compound  case  theory  remark  thermochemical threshold energy at 0 K [eV]
process SeOBr2(g) + e⁻ → SeBr2(g) + O⁺(g) + 2e⁻  -  PBE0-D3(BJ)//ωB97X-D3(BJ)  not checked against measurements  17.35
electron-induced dipolar dissociation of gaseous AlCl3(AsH3) into Cl⁻ and AlCl2(AsH3)⁺  -  r²SCAN-D4//ωB97X-D3(BJ)  not checked against measurements  7.93
gas-phase dissociative ionization e⁻ + InMe(NH3) → InMe⁺ + NH3 + 2 e⁻  -  PBE0-D3(BJ)//ωB97X-D3(BJ)  not checked against measurements  7.63
gas-phase ion-pair formation e⁻ + InCl2(NMe2) → InCl(NMe2)⁺ (as loosely held pieces) + Cl⁻ + e⁻  -  ωB97M-V//ωB97X-D3(BJ)  not checked against measurements  5.47
gas-phase dissociative electron attachment e⁻ + Si(nPr)Cl3 → Si(nPr)Cl2 + Cl⁻  -  r²SCAN-D4//ωB97X-D3(BJ)  not checked against measurements  1.11
the gas-phase dissociative ionization e⁻ + BMe2(OH) → BMe2⁺ + OH + 2 e⁻  -  PBE0-D3(BJ)//ωB97X-D3(BJ)  not checked against measurements  12.27
gas-phase dissociative ionization e⁻ + IrCp(SMe2) → IrCp + Me2S⁺ + 2 e⁻  -  PBE0-D3(BJ)//ωB97X-D3(BJ)  not checked against measurements; a ground state's spin is unsure  10.64
gas-phase dissociative electron attachment e⁻ + Y(tBu)Cl2 → Y(tBu)Cl + Cl⁻  -  ωB97M-V//ωB97X-D3(BJ)  not checked against measurements  1.87
dissociative attachment of a free electron to SO2H2 (gas phase, products HSO2⁻ and H)  -  CCSD(T)//ωB97X-D3(BJ)  not checked against measurements  0.43
GeCl2⁺ + NH2 + 2e⁻ channel in electron ionization of gas-phase GeCl2(NH2)  -  PBE0-D3(BJ)//ωB97X-D3(BJ)  not checked against measurements  11.68
gas-phase ion-pair formation e⁻ + InMe3(NH3) → InMe2(NH3)⁺ + CH3⁻ + e⁻  -  r²SCAN-D4//ωB97X-D3(BJ)  not checked against measurements  7.77
gas-phase dissociative ionization e⁻ + SnMe3(Me-amd) → SnMe2(Me-amd)⁺ + CH3 + 2 e⁻  Me-amd: N,N'-dimethylacetamidinato  r²SCAN-D4//ωB97X-D3(BJ)  not checked against measurements  7.47
the gas-phase dissociative ionization e⁻ + Sn(OMe)2 → Sn(OMe) + OCH3⁺ (rearranged) + 2 e⁻  -  r²SCAN-D4//ωB97X-D3(BJ)  not checked against measurements  10.80
the gas-phase ion-pair formation e⁻ + SnH2(OH)2 → SnH(OH)2⁺ + H⁻ + e⁻  -  PBE0-D3(BJ)//ωB97X-D3(BJ)  not checked against measurements  10.03
Al(OH)2⁺ + OH + 2e⁻ channel in electron ionization of gas-phase Al(OH)3  -  CCSD(T)//ωB97X-D3(BJ)  not checked against measurements; a structure keeps a stray imaginary mode  12.81
gas-phase ion-pair formation e⁻ + AlMe2(OCH2CF3) → AlMe2⁺ + OCH2CF3⁻ + e⁻  -  ωB97M-V//ωB97X-D3(BJ)  not checked against measurements  8.80
gas-phase dissociative ionization e⁻ + SiMe2(CF3) → SiMe2 + CF3⁺ + 2 e⁻  -  CCSD(T)//ωB97X-D3(BJ)  not checked against measurements  11.72
electron-induced dipolar dissociation of gaseous SbO2Br into O⁻ and SbOBr⁺  -  CCSD(T)//ωB97X-D3(BJ)  not checked against measurements  10.87
the gas-phase dissociative electron attachment e⁻ + MeSH → CH3 + SH⁻  parent molecule: methanethiol  r²SCAN-D4//ωB97X-D3(BJ)  not checked against measurements  0.71
the gas-phase dissociative ionization e⁻ + SnH2(CF3) → SnH(CF3) + H⁺ + 2 e⁻  -  PBE0-D3(BJ)//ωB97X-D3(BJ)  not checked against measurements  15.53
gas-phase dissociative ionization e⁻ + IrMeF3 → IrMeF2 + F⁺ + 2 e⁻  -  CCSD(T)//ωB97X-D3(BJ)  not checked against measurements; a ground state's spin is unsure  19.97
process SbOCl2(g) + e⁻ → SbOCl(g) + Cl⁺(g) + 2e⁻  -  CCSD(T)//ωB97X-D3(BJ)  not checked against measurements  14.45
gas-phase dissociative electron attachment e⁻ + SnMe3(OH) → SnMe3 + OH⁻  -  r²SCAN-D4//ωB97X-D3(BJ)  not checked against measurements  2.32
process SiH3F(g) + e⁻ → SiH3(g) + F⁺(g) + 2e⁻  -  B2GP-PLYP-D3(BJ)//ωB97X-D3(BJ)  not checked against measurements  23.77